oxygen in place of carbon close to where SiO2 meets the polar surfaces of the 4H polytype of SiC, C-terminated (000-1) 4H-SiC/SiO2 interface 2, site 6.2 Å from it on the 4H-SiC side, bonded to 4 Si; hybrid DFT (HSE06) (remark: one site in one model; this method missed its lab check); position of the +2/+1 charge transition level relative to the valence-band maximum of 4H-SiC 2.08 eV; ε(+2/+1) relative to the conduction band minimum of 4H-SiC, measured downward 1.05 eV; trap energy ET − EV for the +2/+1 transition, with respect to the a-SiO2 valence band 4.53 eV; CTL (+2/+1) depth below the a-SiO2 CBM 2.94 eV; position of the +1/0 charge transition level relative to the valence-band maximum of 4H-SiC 2.38 eV; ε(+1/0) relative to the conduction band minimum of 4H-SiC, measured downward 0.75 eV